DFT results

Formula; Case; Functional; Remark; Result
dissociation of adsorbed H₂ into 2 adsorbed H atoms on Rh(111) at an EtCp coverage of 2.5 nm⁻²; lateral cell area: 1.57 nm²; r2SCAN+rVV10//rev-vdW-DF2; "the same calculation in rev-vdW-DF2 missed its lab check on clean surfaces' barriers; the slab's lower magnetic state isn't used; it binds differently on the clean surface; the clean surface's cell may differ in width; the top lies below the separated reactants or products"; coverage-induced shift of the transition-state energy from its clean-surface value, both relative to the gas phase 0.42 eV
an intermediate of the gas-phase ligand exchange BCl3 + AlH3 → BHCl2 + AlH2Cl; singlet, with both the old and the new bonds; ωB97X-D3(BJ); -; "separation of the aluminum and chlorine atoms between which the reaction forms a bond 2.23 angstrom; Mayer bond order (MBO) of the Al–Cl bond created during the reaction 0.74"
beta-Si₃N₄; In_Si center, BTE-RTA, T = 300 K, q = -1, n_def = 1e20 cm⁻³, carrier-phonon scattering not included; r2SCAN + T-matrix and Boltzmann transport; "this method missed its lab check on dopants that give free carriers; the defect's scattering is probably a little low; may not be converged in the phonon mesh; this method makes the pure crystal's conductivity far too high"; "frequency below which phonons contribute 50% of κL 2.7 THz; Λph at 50% cumulative κph 76 nm"
thermally activated ALD of ruthenium on Ru(0001) using Ru(η6-C6H5Et)(η4-1,3-C6H8)/H₂O cycles; doses: 10 Pa for 2 s then 100 Pa for 10 s, with 5 s purges, PhEt: ethylbenzene, chd: 1,3-cyclohexadiene; a mean-field microkinetic model on rev-vdW-DF2 (worse than guessing on published processes); "this model missed its lab check; the model has no sink for the precursor's carbon, so any that stays limits growth; no growth of Ru, with solid C favoured; that may be false, as this functional puts deposition too far uphill"; "net areal density of Ru atoms added per cycle at 100 °C 0.00 atoms/nm²; net areal density of Ru atoms added per cycle at 200 °C 0.00 atoms/nm²; net areal density of Ru atoms added per cycle at 300 °C 0.00 atoms/nm²"
gaseous Ta(OH)2; name: dihydroxotantalum; CCSD(T)//ωB97X-D3(BJ); not checked against measurements; vertical photodetachment energy of the anion 0.65 eV
abstraction NbCl₅(g) + CH₃(g) → NbCl₄(g) + CH₃Cl(g); -; ωB97X-D3(BJ); -; "298 K reaction entropy at 1 bar 24.2 J/(mol K); vibrational zero-point term in ΔrH 17.0 kJ/mol"
ligand dissociation Al(N(CH₃)₂)2Cl(ad) → Al(N(CH₃)₂)Cl(ad) + N(CH₃)₂(ad) on RuAl(100) (Al-terminated); -; rev-vdW-DF2; -; "Al-N separation at the saddle point for the dissociating bond 3.16 angstrom; modulus of the imaginary harmonic frequency of the transition structure on a rigid slab 151 cm^-1; q_Bader(ads) at the TS -0.59 e; zero-point energy correction to the forward activation energy -0.07 eV"
ZrO₂:Lu,Ta (12.5 and 12.5 cat%, respectively) in the monoclinic P21/c phase; zero external stress, random alloy modelled by one Zr₂₄Lu₄Ta₄O₆₄ SQS; DFT (PBEsol); not checked against measurements; energy difference from the polar Pca2_1 phase, E − E(Pca2_1) -43.1 meV per formula unit
GaN capped with Si₃N₄ on its polar surfaces; "Si atom (bonded to 3 N at 1.65 to 1.72 Å and 1 Si at 2.26 Å; 2.1 Å from the defect's centre; 5.0 Å into the amorphous Si3N4 from the interface at the N face (000-1) of GaN) at an N vacancy (charge +1; 5.1 Å into the amorphous Si3N4 from the interface at the Ga face (0001) of GaN) in a stack"; hybrid DFT (HSE06); "one small model of the interface; includes a wider rearrangement of the stack; atoms move off their sites"; IAO atomic charge of silicon in the electronic ground state 1.21 e
gaseous Si(SiCl3)Cl2; name: dichloro(trichlorosilyl)silicon; binary-encounter-Bethe (BEB) theory on Hartree-Fock orbitals with an ωB97M-V threshold; not checked against measurements; "peak electron-impact TICS 19.9 Å²; electron energy at which the ionization cross section peaks 70 eV"
reactant complex (RC) of the protolysis SiCl₄(g) + N₂H₄(g) → SiCl₃NHNH₂(g) + HCl(g); S = 0; r2SCAN-D4//ωB97X-D3(BJ); not checked against measurements; relative enthalpy at 298 K (vs. separated reactants) -29.9 kJ/mol
tetragonal (P42/nmc) ZrO2 with Ga on 6.25% of the cation sites and Nb on 6.25% of the cation sites; stress-free, one quasi-random Zr28Ga2Nb2O64 cell; hybrid DFT (HSE06); "not checked against measurements; the tetragonal cell is distorted, and is tetragonal only on average"; "minimum pseudocubic lattice parameter 5.061 angstrom; intermediate pseudo-cubic cell parameter 5.064 angstrom; longest pseudocubic axis 5.252 angstrom"